Calculated properties

With DFT-r2SCAN, we obtain for Fr3Cm(PO4)2 [P-3m1] a hole mass (in the ab plane) of 8.1 m_e and a hole mass (along c) of 35 m_e. Calculations on Ca2MgAu4Al3 [P-4m2] with DFT-r2SCAN yield a states at the Fermi level of 0.49 per eV per atom. Calculations on MgZnAl [P-62m, #189] with DFT-r2SCAN yield a calculated band gap of 0.0 eV. With DFT-r2SCAN, we obtain for V5Cr6Mn [Cmmm, #65] a mean Bader basin volume (V) of 11.6 Å³, a mean Bader basin volume (Cr) of 13.7 Å³ and a mean Bader basin volume (Mn) of 13.9 Å³. With r2SCAN+rVV10, we obtain for CoTa2S6 [C2/m, #12] a volume of 19 Å³ per atom. Calculations on CrMnFe [I4mm, #107] with DFT-r2SCAN yield a quadrupole coupling size (Mn) of 11.1 MHz, a highest NQR line (Mn) of 3.34 MHz, a field gradient Vzz (Fe) of -1.89 ×10²¹ V/m² and a field gradient's asymmetry (Fe) of 0.00. With DFT-r2SCAN, we obtain for BaSr4Ca3 [P4/mmm] an electrons per atom (filled shells, Ba 5p) of 6.0 and a band centre from the Fermi level (filled shells, Ba 5p) of -14.60 eV. Calculations on CsRbNaP [P-3m1, #164] with r2SCAN+rVV10 shifted to the HSE06 gap yield a refractive index at long wavelengths of 2.54, an electronic permittivity of 6.47, a refractive index at 589 nm of 3.11, a birefringence at long wavelengths of 0.047, a birefringence at 589 nm of 0.225 and an onset of direct absorption at 1 per μm of 1.30 eV. Calculations on Sc2Ir3Ga [P-3m1, #164] with DFT-r2SCAN (remark: metallic, and in good metals electrons carry most of the heat) yield a bulk over shear modulus of 2.03, a longitudinal sound speed of 5.02 km/s, a transverse sound speed of 2.74 km/s, a mean sound speed of 3.05 km/s, a Debye temperature of 365 K and a minimum lattice thermal conductivity of 0.94 W/(m K). Calculations on Ni8GaB2 [C2/m, #12] with DFT-r2SCAN yield an electrons per atom (filled shells, Ni 3d) of 8.8, a band centre from the Fermi level (filled shells, Ni 3d) of -1.98 eV, an electrons per atom (filled shells, Ga 4s) of 1.3, a band centre from the Fermi level (filled shells, Ga 4s) of -7.65 eV, an electrons per atom (filled shells, Ga 4p) of 2.6 and a band centre from the Fermi level (filled shells, Ga 4p) of -3.99 eV. With DFT-r2SCAN, we obtain for Ca2NiAl4Si2 [I4/mmm] a mean Bader charge (Ca) of 1.31 e, a mean Bader charge (Ni) of -4.05 e, a mean Bader charge (Al) of 1.62 e and a mean Bader charge (Si) of -2.52 e. With DFT-r2SCAN, we obtain for LuInO3 [Pnma, #62] an electrons per atom (filled shells, In 5p) of 0.7, a band centre from the valence band top (filled shells, In 5p) of -3.00 eV, an electrons per atom (filled shells, O 2p) of 5.0 and a band centre from the valence band top (filled shells, O 2p) of -1.87 eV. With DFT-r2SCAN, we obtain for fluorite-type PtAl2 [Fm-3m] a bulk modulus of 143 GPa. With r2SCAN+U, we obtain for BiMnAlO5 [Pbam, #55] a bulk modulus of 186 GPa. Calculations on Ag2CrO2(PO4) [C2/m] with r2SCAN+U shifted to the HSE06 gap yield a refractive index at 589 nm (along b) of 2.33, a refractive index at 589 nm (at 17° from c) of 2.40 and a refractive index at 589 nm (at 15° from a) of 3.14. Calculations on HfPd6Zn [P4/mmm, #123] with DFT-r2SCAN yield a bulk modulus of 180 GPa.